## Au2Cu3 (C2/m, No. 12)
DFT-r2SCAN results
states at Fermi level with spin-orbit coupling: 0.28 per eV per atom

## Cs2MnBr4 (Pnma)
r2SCAN+U+rVV10 results
gap slope with pressure: -1.7 meV/GPa
calculated gap slope with log volume: 0.02 eV
calculated least direct gap slope with log volume: 0.02 eV
log moment slope with log volume: 0.01
hydrostatic bulk modulus: 13.0 GPa

## RhTi6Sb2 (P-62m, No. 189)
DFT-r2SCAN results
interband ε2 (0.5 eV): 55
interband ε2 (0.75 eV): 42
interband ε2 (1 eV): 38
interband ε2 (1.25 eV): 35
interband ε2 (1.5 eV): 30
interband ε2 (2 eV): 20

## BiNb3Ti4 (P4/mmm, No. 123)
DFT-r2SCAN results
largest spin moment within a sphere: 0.88 μB

## GaRh2Y6 (Immm, No. 71)
DFT-r2SCAN results
mean Bader charge (Y): 1.16 e
mean Bader charge (Rh): -2.35 e
mean Bader charge (Ga): -2.28 e

## InZrHf (I4mm, No. 107)
DFT-r2SCAN results
nearest neighbours (Hf–In): 3.05 Å
nearest neighbours (Zr–In): 3.08 Å

## OsPaK2O6 (Fm-3m, No. 225)
r2SCAN with spin–orbit coupling results
magnetic anisotropy constant: 4.38 MJ/m³
magnetic anisotropy energy: 3.8 meV per magnetic atom

## Ir4MgLa2Ge3 (P-4m2, No. 115)
DFT-r2SCAN results
permittivity at 633 nm (ε1): 6.4
permittivity at 633 nm (ε2): 17